Simulation summary

Within PET-OMat-S (machine-learned potential), Ba2SrFeO6 in I4/m is found to have a volume of 15.5 Å³/atom.

the (10-10) Y2Pt3Cu surface in P63/mmc (4.7 Å film) was studied in HSE06 (remark: doubtful: it includes the strain energy of another functional's geometry), where its surface energy equals 1.55 J/m2.